{"compound": "TaTiCo6Al4", "space_group": "Pmm2, orthorhombic", "system": "under biaxial strain of -1% in the (001) plane", "method": "PBE", "longest distance from Ta to its first shell of neighbours [Å]": 2.557, "strain normal to the (001) plane [%]": 0.970}
{"compound": "TaNb5N6", "space_group": "Cm, monoclinic", "system": "under biaxial strain of -1.5% in the (001) plane", "method": "PBE", "longest distance from Ta to its first shell of neighbours [Å]": 2.214, "strain normal to the (001) plane [%]": 1.032}